Simulation summary

Compound, Symmetry, Method, Net moment [μB/atom]
Ba2Cu2USe5, C2/m, r2SCAN+rVV10, 0.2
Cu4NiSi2S7, P1, DFT (r2SCAN), 0.0
AgAuF5, P-1, DFT (r2SCAN), 0.0
Sr8Mn2FeN8, C2/m, DFT (r2SCAN), 0.0
K2Co(H2P2O7)2·2H2O, P-1, r2SCAN+U, 0.1
Sr4Cu3Mn2O4S4, Ibam, DFT (r2SCAN), 0.0
Sr2PtScO6, C2/m, DFT (r2SCAN), 0.1
CuRuF6, P-1, DFT (r2SCAN), 0.4